DFT results

Compound; Symmetry; Case; Theory; Remark; Result
quartz (SiO2); P3221, No. 154; nearest-neighbor C_O–C_Si pair, charge +1, C1 symmetry, local vibrational mode: the 2nd highest of 3, shared by the defect's C and C; r²SCAN; its lab check passed, but had no case like this; ¹²C→¹³C isotope shift of the harmonic frequency with both defect C atoms substituted -37.4 cm⁻¹
monoclinic HfZrO4; Pc, No. 7; nearest-neighbor C_O–Si_Hf pair, polar orthorhombic phase, Hf and Zr in alternate (001) planes, charge +4, at a 4-fold site of O, C1 symmetry, local vibrational mode: the highest of 5, an asymmetric O-C-Si stretch; r²SCAN; its lab check passed, but had no case like this; "¹²C→¹³C isotope shift of the harmonic frequency for the defect's C atom -34.9 cm⁻¹; change in harmonic wavenumber when the defect's silicon-28 atom is replaced by silicon-30 -1.0 cm⁻¹; harmonic wavenumber shift Δν for ¹⁸O-for-¹⁶O substitution at one oxygen atom 1.28 Å from the defect's carbon -16.8 cm⁻¹"
α-GaN; -; Li_Ga defect, charge 0, Cs but nearly C3v symmetry, local vibrational mode: the highest of 5, mainly a stretch of N-Li, in a phonon gap; r²SCAN; its lab check passed, but had no case like this; "isotope shift Δω of the harmonic mode frequency for the ⁶Li defect relative to the ⁷Li defect 6.4 cm⁻¹; isotopic shift in harmonic frequency on replacing ¹⁴N with ¹⁵N at a site 1.99 Å from the defect's Li -8.8 cm⁻¹"
diamond cubic Si; Fd-3m, No. 227; nearest-neighbor Se_Si–Cl_i pair, charge +1, Cs symmetry, local vibrational mode: the only one, mainly a stretch of Si-Cl; r²SCAN; -; "isotope shift of the harmonic wavenumber (³⁷Cl in place of ³⁵Cl at the defect's Cl) -6.8 cm-1; isotopic shift Δν in the harmonic approximation (³⁰Si relative to ²⁸Si at a site 2.05 Å from the Cl of the defect) -7.9 cm⁻¹"
monoclinic HfO2; -; nearest-neighbor C_O–Sn_Hf pair, charge +4, at a 3-fold site of O, C1 symmetry, local vibrational mode: the highest of 3, mainly a stretch of O-C; r²SCAN; its lab check passed, but had no case like this; "¹²C→¹³C isotope shift of the harmonic frequency for the defect's C atom -42.9 cm⁻¹; harmonic wavenumber shift Δν for ¹⁸O-for-¹⁶O substitution at one oxygen atom 1.27 Å from the defect's carbon -17.3 cm⁻¹"
β-Si3N4; P63/m; C on Si's site next to Ge on Si's site, charge -2, C1 symmetry, local vibrational mode: the highest of 2 found about its light atoms, in a phonon gap; r²SCAN; "its lab check passed, but had no case like this; further local modes may be missing; may lie within the host's longitudinal optical band"; ¹²C→¹³C isotope shift of the harmonic frequency for the defect's C atom -10.6 cm⁻¹
4H-SiC; -; nearest-neighbor C_Si–C_i pair, 4H polytype, charge -1, Cs symmetry, local vibrational mode: the 2nd highest of 2; r²SCAN; -; "¹²C→¹³C isotope shift of the harmonic frequency with both defect C atoms substituted -23.0 cm⁻¹; ¹²C→¹³C isotope shift of the harmonic frequency for one C atom 1.51 Å from the defect's C -13.4 cm⁻¹"
monoclinic InGaZnO4; P2/m, No. 10; nearest-neighbor N_O–N_O pair, Ga and Zn ordered in rows, charge -1, C1 symmetry, local vibrational mode: the highest of 2; r²SCAN; its lab check passed, but had no case like this; Δω_harm (¹⁴N → ¹⁵N at both defect N sites) -21.3 cm⁻¹
monoclinic ZrO2; -; nearest-neighbor Sr_Zr–H_i pair, charge -1, C1 symmetry, local vibrational mode: the 2nd highest of 2, a bend or wag of H across its bond to O; r²SCAN; the structure may be metastable in r2SCAN; harmonic wavenumber shift Δν for ¹⁸O-for-¹⁶O substitution at one oxygen atom 0.98 Å from the defect's hydrogen -1.3 cm⁻¹
alpha-Al2O3; R-3c, No. 167; nearest-neighbor C_Al–C_O pair, charge -1, C1 symmetry, local vibrational mode: the 2nd highest of 3; r²SCAN; its lab check passed, but had no case like this; ¹²C→¹³C isotope shift of the harmonic frequency with both defect C atoms substituted -23.8 cm⁻¹